Simulation summary

[r²SCAN+rVV10] tetragonal Rh4La2MgSi3 [P-4m2, no. 115]: mean density of states in a window of roughly ±0.4 eV centred on E_F = 0.562 states/eV per atom
[r²SCAN] hexagonal AlTa2ZrC2 [P6_3/mmc, no. 194], neutral vacancy on the Zr sublattice, supercell size: 48 atoms (remark: doubtful: the average over energy may be far from the value at the Fermi level itself, and can even change the other way): mean density of states in a window of roughly ±0.4 eV centred on E_F = 0.264 states/eV per atom
[HISS] orthorhombic Nb5Si3 (pentaniobium trisilicide) [Fmmm, no. 69]: mean density of states in a window of roughly ±0.4 eV centred on E_F = 0.298 states/eV per atom
[SG4] orthorhombic RuVTiSi2 [Pmc2_1, no. 26]: mean density of states in a window of roughly ±0.4 eV centred on E_F = 0.869 states/eV per atom